DFT results

At the PBEsol level, θ-tantalum nitride in P-6m2, hexagonal (uniaxial [1-100] strain of +2.25%) shows a DOS within ~0.2 eV of E<sub>F</sub> of 0.031 states/eV per atom, a strain energy E<sub>s</sub> of 9.511 meV/atom and an axial stress under uniaxial loading (tensile positive) of 12.76 GPa.